{"formula": "a free-standing (-111) film of 6 cation layers cut from monoclinic (P21/c) ZrO2", "case": "bare, doped with 1 Sr for Zr and 1 O vacancy per 44 Å² cell, dopants in the second cation layer", "xc": "one-shot HSE06 on r2SCAN+rVV10 orbitals and geometries", "remark": "the same calculation in r2SCAN+rVV10 missed its lab check", "segregation energy from the film's middle (negative if favorable) [eV per Sr]": -0.368}
{"formula": "unsupported 6-cation-layer (001) slab cleaved from ferroelectric o-Hf₀.₅Zr₀.₅O₂ (Pca21)", "case": "polar axis c, Hf and Zr in alternate planes, 1×2 cell, with 2 × (OH⁻ added on the positive face and H⁺ added on the negative face), doped with 1 Sr for Hf and 1 O vacancy per 53 Å² cell, dopants in the outermost cation layer at the polarization's positive face", "xc": "r2SCAN on r2SCAN+rVV10 geometries", "remark": "the same calculation in r2SCAN+rVV10 missed its lab check; includes a lasting rearrangement of the host; the doped film is only metastable with the dopants in the middle", "segregation energy from the film's middle (negative if favorable) [eV per Sr]": -1.251}